First-principles data

Sc₂TaNbO₈ [Cmmm], 1 + 1 superlattice
functional: mBJ
hole mass (harmonic mean over directions): 2.598 m_e

TaInSeS [Pmm2], 1 + 1 superlattice
functional: rSCAN
remark: doubtful: it includes the strain energy of another functional's geometry
energy of formation: -0.89 eV/atom